BaBeAsH (P3m1); r2SCAN; formation enthalpy -0.83 eV atom⁻¹
MnAs (P6₃/mmc); r2SCAN+U; crystallographic density D_x 5.73 g/cm3; N(E_F) 0.255 per eV per atom; vs experimental value: density = 6.18 g/cm³